Calculated properties

CsTlH2 in R-3m, #166 was studied in PET-OMat-S (machine-learned potential) (remark: doubtful: it relaxed to a cell whose proportions differ from the given one's by over 8%), where its enthalpy of formation equals 0.13 eV per atom.

Within PBE+D4, LiAuS2 in C2/c, #15 (remark: doubtful: it relaxed to a cell whose proportions differ from the given one's by over 8%) is found to have an enthalpy of formation of -0.54 eV per atom.

ZrReS4 in P-6m2, #187 was studied in PET-OMAD-S (machine-learned potential) (remark: doubtful: it includes the strain energy of another functional's geometry), where its enthalpy of formation equals -0.85 eV per atom.

K2NaCl3 in P-3m1, #164 (P-3m1 configuration, 17% heteroatomic pairs) was studied in PBE+D3 (remark: doubtful: it includes the strain energy of another functional's geometry), where its enthalpy of formation equals -2.20 eV per atom.

InGaAlP3 in P3m1 was studied in DFT-PBE, where its enthalpy of formation equals -0.40 eV per atom.

InGa2Al3P6 in P31m was studied in PBE+D3, where its enthalpy of formation equals -0.50 eV per atom.

Within DFT-PBE, AlBPSb in R3m, #160 is found to have an enthalpy of formation of -0.10 eV per atom.

lanthanum yttrium oxide in P3m1, #156 was studied in DFT-PBEsol, where its enthalpy of formation equals -3.60 eV per atom.